DFT results

- rutile SnO2 [P42/mnm], N on O's site, charge 0, spin 1/2, about C2v symmetry, nucleus: O with 3 Sn at 2.04 to 2.08 Å, 2.66 Å from the atom with the most spin: HSE06 isotropic ¹⁷O hyperfine coupling a 5.76 MHz, axial ¹⁷O hyperfine coupling b (A∥ = a + 2b) -1.15 MHz, quadrupole coupling eQVzz/h of ¹⁷O 6.27 MHz, field-gradient asymmetry η 0.06, net spin on the atom (in its Voronoi cell) 0.000 electrons, net s spin on the atom (in its PAW sphere) -0.001 electrons
- sinoite (Si2N2O), O-on-N antisite defect, lowest formation energy configuration for each q: r2SCAN (remark: not checked against measurements) relaxation volume (charge -1, Fermi level at the valence band top) 2.4 Å³, relaxation volume (charge -1, Fermi level at the conduction band bottom) -8.2 Å³, slope of the formation energy with tensile biaxial strain in the (001) plane (charge -1, Fermi level at the valence band top) -137 meV/%, slope of the formation energy with tensile strain under uniaxial stress along [100] (charge -1, Fermi level at the valence band top) -51 meV/%
- isolated Zn⁰–Au⁰ atom pair, state: lowest found, energy reference: free atoms: scalar-relativistic MP2 (remark: not checked against measurements) interaction energy (0.9 Å apart) 298.1 eV, interaction energy (1 Å apart) 187.4 eV, interaction energy (1.1 Å apart) 119.6 eV, interaction energy (1.2 Å apart) 75.39 eV, interaction energy (1.3 Å apart) 47.39 eV, interaction energy (1.4 Å apart) 29.48 eV
- AlN [P6_3mc, #186], B4 structure, tensile axis ∥ [0001], uniaxial stress state: HSE06 on r2SCAN geometries (remark: the same calculation in r2SCAN missed its lab check) ideal tensile strength (estimated at r2SCAN's peak strain) 42.6 GPa
- phosphosilicate glass with one P to eight Si (modelled as Si32P4O74), reaction Si-O + H2O → Si-OH + H-O of one molecule with one Si-O bond, at one 1.62 Å bond picked as typical, with the attacked Si bonded to 4 O, and the leaving O to 2 Si at an angle of 148° to the bond, with the molecule beside it, before it reacts: r2SCAN+rVV10 (remark: the glass is a bond-switching model) Bader charge of the attacked Si 3.28 e, Bader charge of the leaving O -1.64 e, Bader charge of the molecule's O -1.26 e, Bader charge of the transferred H 0.63 e
- gas-phase dissociation SiMe2I2 → SiMe2I + I: B2GP-PLYP-D3(BJ)//ωB97X-D3(BJ) (remark: not checked against measurements) bond dissociation energy at 0 K 3.28 eV
- a-HfO2 with a surface OH coverage of 6.7 per nm², reaction [C5H7O2]* + Hf(NMe2)4 → NMe2* + [C5H7O2]Hf(NMe2)3* (Hf(NMe2)4 = tetrakis(dimethylamido)hafnium) at a full inhibitor layer of acetylacetone (enol) (bound by Hacac + OH* → C5H7O2* + H2O; 3.3 per nm²), less one molecule per cell,, A = 1.19 nm² per cell: ωB97M-V//r2SCAN+rVV10 (remark: not checked against measurements; one patch of a glass that a learned potential made; other bonds change too) reaction energy (from the separated reactants to the adsorbed products) -0.20 eV
- a-Na2Si2O5, reaction Si-O + H2O → Si-OH + H-O of one molecule with one Si-O bond, bond with the minimum transition-state energy among those sampled: r2SCAN on r2SCAN+rVV10 geometries (remark: barely checked against measurements; a learned potential made the glass; probably about 0.2 eV too low, to judge by coupled cluster on molecules; the search is unsure in glasses with a metal; the attacked bond doesn't fully break; includes the molecule's move from another atom, where it may react more easily) activation barrier (from the molecule's lowest state beside the bond) 0.71 eV
- Ti replacing Zr in the TiN(001)/m-ZrO2(010)/TiN(001) stack with 5.5 additional O per square nanometre, site in the monoclinic-phase ZrO2 film with 7 O bonds, 3.1 Å from the electrode's outermost plane at interface 1, 9.2×10¹³ cm⁻²: HSE06 (remark: one site in one model; another form of the defect shifts it differently; only its sign was checked against measurements) shift of the electron barrier (positive if the effective work function rises) -0.07 eV
- gas-phase reaction EtCpH → EtCp + H, EtCpH: 1-ethylcyclopentadiene: a collision-limit estimate on r2SCAN-D4//PBE0-D3(BJ) with Lindemann falloff (remark: not checked against measurements) log10 of an upper bound on the rate constant in s⁻¹ (300 °C, in 100 Pa of N2) -11.9
- initially clean monoclinic ZrO2(-111) with 5.3 O per nm² each replaced by 2 Br, reaction O(surface) + 2 HBr(g) → 2 Br(surface) + H2O(g), surface area of 1.33 nm² per cell: rev-vdW-DF2//r2SCAN+rVV10 (remark: not checked against measurements; a rebuilt layer, which a real surface needn't reach) mean reaction energy (from zero up to this coverage) -0.84 eV, mean reaction energy (from 3.0 per nm² up to this coverage) 0.18 eV
- a-InZnO (In:Zn = 1:3), Zn atom (bonded to 4 O; 2.62 Å from the defect) at interstitial H (charge +1; as a hydroxyl; nearest metals Zn at 2.5 Å, Zn at 2.5 Å, Zn at 2.6 Å, Zn at 2.6 Å and Zn at 2.6 Å): LAK on r2SCAN geometries (remark: such values missed their lab check; a learned potential made the glass; includes a lasting rearrangement of the glass) quadrupole coupling C_Q of ⁶⁷Zn 15.4 MHz
- elementary step CH2NH2* → CH2NH* + H* at the Co/Si-terminated (100) surface of CoSi: harmonic transition-state theory on r2SCAN+rVV10//rev-vdW-DF2 (remark: the same calculation in rev-vdW-DF2 missed its lab check on barriers; the slab's lower magnetic state isn't used) log10 of the forward rate constant in s⁻¹ (200 °C) 0.4, log10 of the forward rate constant in s⁻¹ (300 °C) 2.7, log10 of the forward rate constant in s⁻¹ (400 °C) 4.3, log10 of the backward rate constant in s⁻¹ (300 °C, per site at unit coverages) 1.2
- elementary step CH2C(NH)NH2* → CH2C(N)NH2* + H* at the Ni/Si-terminated (111) surface of NiSi: RPBE//rev-vdW-DF2 activation barrier from the adsorbed reactant 1.15 eV
- quartz (SiO2) [P3_221, #154], As substitutional on Si adjacent to an interstitial H atom, net magnetization 1 μB (q = +1), 0 μB (q = 0), metastable geometry for q = +1: r2SCAN (remark: it has rearranged away from the named sites; one charge is never the lowest (negative U); such energies were too low in their lab check) vertical emission energy if radiative (electron capture at charge +1) 4.58 eV, vertical photoionization energy (hole release from charge +1) 2.03 eV
- gas-phase reaction Pt(nacnac)2 → Pt(nacnac) + nacnac, nacnac: N,N'-dimethyl-2,4-pentanediiminato: a collision-limit estimate on ωB97M-V//PBE0-D3(BJ) (remark: not checked against measurements) log10 of an upper bound on the high-pressure rate constant in s⁻¹ (200 °C) -20.6, log10 of an upper bound on the high-pressure rate constant in s⁻¹ (300 °C) -12.9, log10 of an upper bound on the high-pressure rate constant in s⁻¹ (400 °C) -7.5
- reaction Ru(dmbd)(CO)3(g) + 3 O2(g) → Ru(s) + 9 CO(g) + 5 H2(g), dmbd: 2,3-dimethylbutadiene: RPBE//rev-vdW-DF2 (remark: this method missed its lab check, putting depositions too far uphill) electronic reaction energy -1.89 eV, reaction free energy with each gas at 1 bar (200 °C) -10.00 eV, reaction free energy with each gas at 1 bar (300 °C) -11.40 eV, reaction free energy with each gas at 1 bar (400 °C) -12.81 eV
- IrAl [Pm-3m], Fe on Ir's site at the antiphase boundary on (110), with a shift of 1/2[1-11], after sliding sideways from the ideal structure: r2SCAN (remark: not checked against measurements; the reference site may not be converged; the guest's magnetic state differs between sites) segregation energy (on the site nearest the fault plane, negative if bound) 0.276 eV, segregation energy (on the lowest site near the fault, negative if bound) 0.273 eV
- Mo(NH)Cl3(a) + H(a) → Mo(NH)Cl2(a) + HCl(a) step on a β-Mo2N(001) slab with both Mo and N in the terminating layer: optB88-vdW//rev-vdW-DF2 (remark: this method puts whole depositions too far uphill; the program warned about an electronic state) reaction energy (each species adsorbed separately) 2.14 eV
- gas-phase conversion of Mo(N(CH3)2)4 to Mo(N(CH3)2)3(SiH3) by SiH4 with elimination of HN(CH3)2: ωB97X-D3(BJ) Mo-N distance (reacting bond in the first reactant) 1.93 Å, Mo-N Mayer bond order (reacting bond in the first reactant) 0.96, Hirshfeld charge on the Mo in the first reactant 0.64 e, H-Si distance (reacting bond in the second reactant) 1.48 Å, H-Si Mayer bond order (reacting bond in the second reactant) 0.96
- InCa [I4/mmm, #139], relaxed using the r2SCAN functional: PBEsol mean Fermi velocity 6.32 ×10⁵ m/s
- OH-terminated a-WO3 (4.1 OH/nm²) as a model for tungsten native oxide, reaction Hf(MeCp)2Me(OMe) → Hf(MeCp)2(OMe)* + Me* (Hf(MeCp)2Me(OMe) = methoxo(methyl)bis(methylcyclopentadienyl)hafnium), A = 1.46 nm² per cell: optB88-vdW//r2SCAN+rVV10 (remark: r2SCAN+rVV10 missed its lab check on barriers; a lower path may exist; one patch of a glass that a learned potential made) activation barrier (from the adsorbed state) 1.31 eV, transition-state energy (relative to the separated reactants) -0.23 eV
- the reaction CCHCHCHC* → CCHCHCC* + H* on Ir(211): rev-vdW-DF2 (remark: this method missed its lab check) activation barrier from the adsorbed reactant 0.83 eV
- Si–Si bond scission by HF2⁻ in water for the silicon model cluster Si(SiH3)2(OH)–SiH3, 1 further explicit water, etchant at 1 mol/L, associative path: r2SCAN-D4/SMD//B3LYP-D4 (remark: this method missed its lab check; the change with temperature is unreliable; rough, as its top isn't a saddle; with so few waters the separated reactants lie too high, so the etchant seems too reactive) log10 of the Eyring rate per bond in s⁻¹ (80 °C, 1 mol/L of etchant) 0.1
- Cl atom elimination from SiCl2(OH)2 upon gas-phase electron capture to leave the SiCl(OH)2⁻ anion: CCSD(T)//ωB97X-D3(BJ) (remark: not checked against measurements) thermochemical threshold energy at 0 K 2.89 eV
- low-density non-crystalline InGaZnO4 (mass density 4.75 g/cm³), O atom (bonded to 2 In, 1 Ga and 1 Zn at 1.92 to 2.44 Å), undefected host, quenched structure no. 5: HSE06 on r2SCAN geometries (remark: such values missed their lab check; a learned potential made the glass) quadrupole coupling C_Q of ¹⁷O -2.67 MHz
- MoCl4(g) + 2 HCHO(g) → Mo(s) + 2 CO(g) + 4 HCl(g): CCSD(T) with measured sublimation enthalpies reaction enthalpy at 298 K -0.67 eV
- O_i in a-In-Ga-Zn-O (In:Ga:Zn = 5:1:3), site-averaged: DD-PBE0 (remark: a learned potential made the glass; not checked against measurements, and a related check on crystals missed) transition level below conduction band (0/-2) 1.05 eV, transition level above valence band (0/-2) 1.83 eV
- CuAu-I ordered InGaAs2 [P-4m2], O on As's site, In and Ga in alternate (001) planes (the real alloy is mostly random), charge +1: r2SCAN (remark: such values missed their lab check; one k-point can split like atoms by about 0.3 eV) initial-state As 3d binding-energy shift from the perfect crystal (one atom 3.6 Å from the defect's centre) 0.09 eV, initial-state As 3d binding-energy shift from the perfect crystal (mean over 2 atoms 3.8 Å from the defect's centre) 0.21 eV, initial-state As 3d binding-energy shift from the perfect crystal (mean over 2 atoms 3.9 Å from the defect's centre) 0.15 eV, initial-state As 3d binding-energy shift from the perfect crystal (mean over 2 atoms 4.1 Å from the defect's centre) 0.29 eV, initial-state As 3d binding-energy shift from the perfect crystal (mean over 2 atoms 4.3 Å from the defect's centre) 0.26 eV, initial-state As 3d binding-energy shift from the perfect crystal (mean over 2 atoms 4.6 Å from the defect's centre) 0.36 eV
- aqueous half-reaction [MoO2F3(OH)]²⁻ + H⁺ + e⁻ ⇌ [MoOF3(OH)2]²⁻: ωB97M-V/SMD//B3LYP-D4 with 12 explicit outer waters (remark: the method's mean absolute error on like measurements is 0.19 V) standard reduction potential vs SHE 0.34 V
- Rh [Fm-3m, #225], free-standing 1.06 nm diameter [111] nanowire, 42-atom repeat unit: r2SCAN (remark: magnetic here, unlike the bulk, perhaps spuriously; functionals differ widely on its moments) largest atomic magnetic moment 1.18 μB, lowest atomic magnetic moment (negative if opposed to the largest) -1.10 μB, net sum of the atomic magnetic moments (per 42-atom cell) 5.44 μB
- isolated F⁰–Os⁰ atom pair, state: lowest found, energy reference: free atoms: scalar-relativistic MP2 (remark: not checked against measurements; lacks spin-orbit coupling, which matters here) interaction energy (1.4 Å apart) 2.019 eV, interaction energy (1.5 Å apart) -1.415 eV, interaction energy (1.6 Å apart) -3.190 eV